Compound & Space group & Case & Method & Mean distance from P to 3 O neighbours (for the defect's P) [Å] \\
\hline
α-quartz SiO$_{2}$ & P3$_{2}$21 & P–vacancy complex ($\mathrm{P_{Si}}$–$\mathrm{V_{O}}$), charge +1, C1 symmetry & RPBE at r2SCAN's lattice & 1.576 \\